First-principles data

MgZrBr3 (magnesium zirconium bromide) in C2/m, #12; r2SCAN; bulk modulus K: 12 GPa